compound, space group, case, functional, result
triclinic Sb3Se2S, P1, -, rev-vdW-DF2, DOS near EF (about ±0.4 eV) 0.163 states/eV per atom; excess enthalpy over a mechanical mixture of Imm2 SbSe and Imm2 SbS 4.196 meV/atom
tetragonal strontium iridium gallium silicide (Sr2Ir2GaSi), P4mm, "Cu_Si center, substitution level 1/4", vdW-DF2, DOS near EF (about ±0.4 eV) 0.417 states/eV per atom
Co2FeSi, Fm-3m, "Pt substituting for Fe, 25% Pt", PBEsol, DOS near EF (about ±0.4 eV) 0.797 states/eV per atom; spin polarization near the Fermi level -48.45 %; cell spin magnetic moment 17.28 μB; maximum spin magnetic moment on a single atom 2.720 μB
cubic intermetallic NbIrNi4, F-43m, "neutral Ni_Ir center, 24-atom simulation cell", LDA, DOS near EF (about ±0.4 eV) 1.117 states/eV per atom
NiAg2Cu4, I4mm, "neutral Ni-on-Cu antisite (next to 12 Cu and 1 Ni), 35-atom cell", r2SCAN, DOS near EF (about ±0.4 eV) 0.461 states/eV per atom
tetragonal intermetallic PdIn2, I4/mcm, -, rSCAN, DOS near EF (about ±0.4 eV) 0.398 states/eV per atom
monoclinic intermetallic NbPt7, C2/m, "neutral Nb_Pt center (next to 12 Pt), 32-atom simulation cell", HSE12, DOS near EF (about ±0.4 eV) 0.427 states/eV per atom
high-pressure cubic PdF2, -, "Sb_Pd center, substitution level 1/8", PBEsol, DOS near EF (about ±0.4 eV) 0.543 states/eV per atom
tetragonal intermetallic Ta2CuAl5, P4/mmm, "Zn_Cu center, substitution level 1/4", r2SCAN, DOS near EF (about ±0.4 eV) 0.440 states/eV per atom
fluorite-type PtAl2, Fm-3m, "Lu substituting for Pt, 1 in 16", HSE06, DOS near EF (about ±0.4 eV) 0.315 states/eV per atom
6H-BaFeO3, -, -, r2SCAN, DOS near EF (about ±0.4 eV) 0.233 states/eV per atom; spin polarization near the Fermi level -90.77 %; maximum spin magnetic moment on a single atom 3.766 μB
rhombohedral LaNiO3, -, "H_O center, substitution level 1/24", PBEsol, DOS near EF (about ±0.4 eV) 0.376 states/eV per atom; maximum spin magnetic moment on a single atom 0.000 μB
monoclinic Co7NiSiGe3, Pm, "Ga_Co center (site 5 of 7), substitution level 1/14", r2SCAN, DOS near EF (about ±0.4 eV) 0.512 states/eV per atom; spin polarization near the Fermi level -28.82 %; cell spin magnetic moment 12.95 μB; maximum spin magnetic moment on a single atom 1.470 μB
trigonal Ga3Al3N4As2, P3m1, -, r2SCAN, DOS near EF (about ±0.4 eV) 0.090 states/eV per atom
orthorhombic iron palladium aluminum boride (Fe2PdAl2B2), Cmmm, "neutral Fe_Al center, 35-atom simulation cell", HISS, DOS near EF (about ±0.4 eV) 0.171 states/eV per atom; spin polarization near the Fermi level -3.30 %; cell spin magnetic moment 23.62 μB; maximum spin magnetic moment on a single atom 3.288 μB
monoclinic palladium hafnium silicide (Pd2Hf3Si4), C2/m, -, HSE06, DOS near EF (about ±0.4 eV) 0.279 states/eV per atom
MnAsSe4, -, "Ti_Mn center in a sheet, x_Ti = 25%", r2SCAN, DOS near EF (about ±0.4 eV) 0.288 states/eV per atom; spin polarization near the Fermi level 0.85 %; cell spin magnetic moment 7.01 μB; maximum spin magnetic moment on a single atom 3.137 μB
HfRh6Al5, C2/m, -, SCAN, DOS near EF (about ±0.4 eV) 0.378 states/eV per atom
tetragonal intermetallic Ti2TaMn, P4/mmm, "Mo_Ti center, substitution level 1/16", r2SCAN+SOC, DOS near EF (about ±0.4 eV) 0.893 states/eV per atom
rhombohedral intermetallic Sc4AgZn2In, R-3m, "Al_Zn center, substitution level 1/8", r2SCAN, DOS near EF (about ±0.4 eV) 0.738 states/eV per atom
tetragonal intermetallic PtCo8, I4/mmm, -, r2SCAN, DOS near EF (about ±0.4 eV) 0.819 states/eV per atom; spin polarization near the Fermi level -69.79 %; maximum spin magnetic moment on a single atom 1.900 μB
hexagonal intermetallic YCu3Al2, P6/mmm, "neutral V_Cu center, 36-atom simulation cell", HSE06, DOS near EF (about ±0.4 eV) 0.381 states/eV per atom
rhombohedral tantalum ruthenium cobalt silicide (Ta2RuCoSi2), R-3m, "neutral H_i center, 24-atom simulation cell", r2SCAN+SOC, DOS near EF (about ±0.4 eV) 0.568 states/eV per atom
tetragonal Sc5Se4S, I4/m, -, HSE06, DOS near EF (about ±0.4 eV) 0.329 states/eV per atom
TiMo5Al2, P-4m2, -, N12, DOS near EF (about ±0.4 eV) 0.670 states/eV per atom
Ba2Pd3Ga4Sn, C222, "Al substituting for Ga (site 1 of 3), 1 in 12", HSE06, DOS near EF (about ±0.4 eV) 0.449 states/eV per atom
tetragonal niobium rhodium silicide (NbRh5Si), P4/mmm, "neutral Si_Rh center (11-fold site), 28-atom simulation cell", SOGGA, DOS near EF (about ±0.4 eV) 0.660 states/eV per atom
hexagonal titanium aluminum tin carbide (Ti4AlSnC2), P-6m2, -, AM05, DOS near EF (about ±0.4 eV) 0.426 states/eV per atom
CuAl2O4 spinel, -, "P_O center, substitution level 1/16", PBEsol, DOS near EF (about ±0.4 eV) 0.332 states/eV per atom; spin polarization near the Fermi level -39.87 %; cell spin magnetic moment 0.987 μB; maximum spin magnetic moment on a single atom 0.366 μB
Cs2TaBr6, Fm-3m, "neutral Ta interstitial, 36-atom cell", r2SCAN, DOS near EF (about ±0.4 eV) 0.626 states/eV per atom
tetragonal intermetallic Ag9In2Bi, P4/mmm, -, r2SCAN+SOC, DOS near EF (about ±0.4 eV) 0.288 states/eV per atom
monoclinic calcium antimonide (CaSb3), C2/m, -, MS-B86bl, DOS near EF (about ±0.4 eV) 0.214 states/eV per atom